DFT results

Task: estimate the ωB97X-D3(BJ) result for the gas-phase MoO2Cl2···Ga(CH3)3 adduct formed prior to ligand exchange to MoO2(CH3)Cl and Ga(CH3)2Cl (total electron spin 0).
Answer: Mo-Cl distance (bond that the reaction breaks) 2.23 Å, Mo-Cl Mayer bond order (bond that the reaction breaks) 1.05, Ga-C distance (bond that the reaction breaks) 1.99 Å, Ga-C Mayer bond order (bond that the reaction breaks) 0.98, Mo-C distance (bond that the reaction forms) 3.47 Å and Mo-C Mayer bond order (bond that the reaction forms) 0.06

Q: What does ωB97X-D3(BJ) give for the gas-phase protolysis MoCp2Cl2 + HCOOH → Mo(HCOO)Cp2Cl + HCl?
A: The Mo-Cl distance (reacting bond in the first reactant) is 2.44 Å, the Mo-Cl Mayer bond order (reacting bond in the first reactant) is 0.91, the Hirshfeld charge on the Mo in the first reactant is 0.50 e, the H-O distance (reacting bond in the second reactant) is 0.97 Å and the H-O Mayer bond order (reacting bond in the second reactant) is 0.95.

Task: estimate the ωB97X-D3(BJ) result for the transition state of the gas-phase protolysis Mo((CH3)3CN)2Cl2 + CH3OH → Mo((CH3)3CN)2(CH3O)Cl + HCl (singlet path).
Answer: Mo-Cl distance (breaking bond) 2.96 Å, Mo-Cl Mayer bond order (breaking bond) 0.36, H-O distance (breaking bond) 1.32 Å, H-O Mayer bond order (breaking bond) 0.27, Mo-O distance (forming bond) 2.00 Å and Mo-O Mayer bond order (forming bond) 0.65